HSE06@PBE predicts that an atomically thin sheet of monoclinic S5TeW3 [Cm] (thickness of 2 layers) (remark: doubtful) has a conduction band minimum below the vacuum level of 3.00 eV.